First-principles data

r²SCAN gives near-interface Al_Ga plus F in an a-Al2O3/a-InGaZnO4 stack (a-InGaZnO4 side of interface 1, d = 2.2 Å) (remark: one site in one model; an unsure charge correction; not checked against measurements) a dissociation energy for release of a free F atom, EF at midgap of a-InGaZnO4 of 3.25 eV and a dissociation energy for release of a free F atom, EF = E_CBM of a-InGaZnO4 of 4.00 eV.
HISS predicts that a regular Si-Si bond with added F near the interface of SiO2 on Si(001) (model 3) (1.6 Å into the Si from interface 1) (remark: one site in one model; the passivant doesn't stay bonded at the defect; the defect moves or rebonds away from this site; not checked against measurements) has a dissociation energy for release of a free F atom, defect charge q = +1 in both initial and final states of 5.63 eV, a dissociation energy for release of a free F atom, defect charge q = 0 in both initial and final states of 4.47 eV, an E_bind (isolated F atom reference, EF = E_VBM(Si), > 0 if bound) of 4.75 eV, a fluorine binding energy referenced to the free atom for a Fermi level in the middle of the silicon band gap (positive when bound) of 4.47 eV and a binding energy relative to an isolated F atom with the Fermi level at the Si conduction band minimum (positive = bound) of 4.47 eV.
r²SCAN gives a vacant O site with fluorine introduced, located close to where amorphous Al2O3 meets the (001) face of bixbyite In2O3 (a-Al2O3 side of interface 1, d = 5.2 Å) (remark: one site in one model; a nearby site is lower; a lower state of another sort isn't counted; a lower structure may be missing; includes a wider rearrangement of the stack; not checked against measurements) an energy gained by binding a free F atom with the Fermi level at the top of the valence band of bixbyite In2O3 of 6.24 eV, an energy gain on capture of a neutral F atom from vacuum (Fermi level at the gap centre of In2O3 in the bixbyite structure, positive if exothermic) of 7.07 eV and a binding energy with respect to free atomic fluorine for a Fermi level at the conduction-band edge of bixbyite-type In2O3 (positive means favourable) of 7.90 eV.
HISS gives an O vacancy with added F near the interface of amorphous Al2O3 on amorphous In3GaZn2O8 (2.2 Å into the amorphous Al2O3 from interface 1) (remark: one site in one model; not checked against measurements) a dissociation energy for release of a free F atom, defect charge q = +1 in both initial and final states of 6.89 eV.
HISS gives an O vacancy with added F near the interface of SiO2 on the polar faces of 4H-SiC (0.9 Å into the amorphous SiO2 from interface 1, the Si face, (0001), of 4H-SiC against SiO2) (remark: one site in one model; the passivant doesn't stay bonded at the defect; not checked against measurements) an energy cost of removing the bound F as a free atom with EF at the conduction band edge of 4H-SiC of 4.47 eV.
HISS predicts that an O vacancy with added F near the interface of amorphous HfO2 on amorphous In3GaZn2O8 (0.0 Å into the amorphous HfO2 from interface 2) (remark: one site in one model; includes a wider rearrangement of the stack; a lower structure may be missing; not checked against measurements) has a dissociation energy for release of a free F atom, EF = E_VBM of a-In3GaZn2O8 of 2.36 eV, a dissociation energy for release of a free F atom, EF at midgap of a-In3GaZn2O8 of 3.96 eV and a dissociation energy for release of a free F atom, EF = E_CBM of a-In3GaZn2O8 of 5.55 eV.
r²SCAN predicts that oxygen-vacancy–fluorine complex near the interface of an amorphous HfO2 film on amorphous In2O3 (a-In2O3 side of interface 1, d = 0.6 Å) (remark: one site in one model; not checked against measurements) has a dissociation energy for release of a free F atom, defect charge q = +1 in both initial and final states of 5.61 eV.
r²SCAN predicts that a Si dangling bond (backed by two Si and one O) with added F near the interface of HfO2/SiO2 on Si(001) (0.6 Å deep in Si, interface 1, top SiO2/Si(001) interface) (remark: one site in one model; the site was built around H, so may be tight; a lower structure may be missing; not checked against measurements) has a dissociation energy for release of a free F atom, defect charge q = 0 in both initial and final states of 6.14 eV, an E_bind (isolated F atom reference, EF = E_VBM(Si), > 0 if bound) of 6.03 eV, a fluorine binding energy referenced to the free atom for a Fermi level in the middle of the silicon band gap (positive when bound) of 6.14 eV and a binding energy relative to an isolated F atom with the Fermi level at the Si conduction band minimum (positive = bound) of 6.14 eV.
HSE predicts that a Si dangling bond (backed by two Si and one Ge) with added F near the interface of HfO2/SiO2 on Si0.75Ge0.25(001) strained to Si (distance into Si0.75Ge0.25 from interface 1: 0.5 Å (upper (001) face of Si0.75Ge0.25, SiO2 overlayer)) (remark: one site in one model; the site was built around H, so may be tight; a lower structure may be missing; not checked against measurements) has a dissociation energy for release of a free F atom, defect charge q = 0 in both initial and final states of 5.69 eV, an energy cost of removing the bound F as a free atom with the Fermi energy at the valence band edge Ev of Si0.75Ge0.25 of 5.69 eV, a BE w.r.t. free F atom (positive = bound, midgap EF in Si0.75Ge0.25) of 5.69 eV and a BE w.r.t. free F atom (positive = bound, EF at Si0.75Ge0.25 CB edge) of 5.34 eV.
HSE predicts that a regular Si-Si bond with added F near the interface of Si4O5N2 on Si(001) (in the silicon, 1.0 Å away from interface 1) (remark: one site in one model; the defect moves or rebonds away from this site; not checked against measurements) has a dissociation energy for release of a free F atom, defect charge q = 0 in both initial and final states of 3.86 eV and a binding energy relative to an isolated F atom with the Fermi level at the Si conduction band minimum (positive = bound) of 3.93 eV.
HISS predicts that oxygen-vacancy–fluorine complex near the interface of an amorphous Al2O3 film on amorphous InGaZn4O7 (a-InGaZn4O7 side of interface 2, d = 0.2 Å) (remark: one site in one model; includes a wider rearrangement of the stack; not checked against measurements) has a dissociation energy for release of a free F atom, defect charge q = +1 in both initial and final states of 6.77 eV and a dissociation energy for release of a free F atom, EF = E_CBM of a-InGaZn4O7 of 5.78 eV.
r²SCAN predicts that an O vacancy with added F near the interface of orthorhombic Hf0.5Zr0.5O2(100) on amorphous SiO2 (0.7 Å into the orthorhombic Hf0.5Zr0.5O2 from interface 1) (remark: one site in one model; not checked against measurements) has a dissociation energy for release of a free F atom, defect charge q = +1 in both initial and final states of 7.08 eV, a binding energy (positive if bound) relative to a free F atom (Fermi level at the VBM of orthorhombic Hf0.5Zr0.5O2) of 3.51 eV, a binding energy (positive if bound) relative to a free F atom (Fermi level at mid-gap of orthorhombic Hf0.5Zr0.5O2) of 5.73 eV and a binding energy (positive if bound) relative to a free F atom (Fermi level at the CBM of orthorhombic Hf0.5Zr0.5O2) of 6.74 eV.